{"formula": "ZrSnSe4", "sg": "P-3m1", "case": "temperature: 300", "xc": "r2SCAN+rVV10", "lattice thermal conductivity along c at 300 K by the Boltzmann equation in r2SCAN [W/(m K)]": 1.33}